r2SCAN+rVV10//rev-vdW-DF2 gives the reaction 2 Ni(CH2CHCH2)Cp(g) + SiHCl3(g) + 3 H2(g) → Ni2Si(s) + 2 CpH(g) + 2 CH3CHCH2(g) + 3 HCl(g) (remark: this method missed its lab check, putting depositions too far uphill) a reaction energy without zero-point or thermal corrections of -1.21 eV, a Gibbs free energy of reaction at 200 °C and 1 bar partial pressure of each gas of -1.96 eV, a Gibbs free energy of reaction at 300 °C and 1 bar partial pressure of each gas of -2.19 eV and a Gibbs free energy of reaction at 400 °C and 1 bar partial pressure of each gas of -2.39 eV.

RPBE//rev-vdW-DF2 gives the reaction Ru(acac)2(CO)2(g) + 18 N2O(g) → Ru(s) + 12 CO2(g) + 7 H2(g) + 18 N2(g) (acac: acetylacetonate) (remark: this method missed its lab check, putting depositions too far uphill) a reaction energy without zero-point or thermal corrections of -41.83 eV, a Gibbs free energy of reaction at 200 °C and 1 bar partial pressure of each gas of -55.77 eV, a Gibbs free energy of reaction at 300 °C and 1 bar partial pressure of each gas of -58.22 eV and a Gibbs free energy of reaction at 400 °C and 1 bar partial pressure of each gas of -60.71 eV.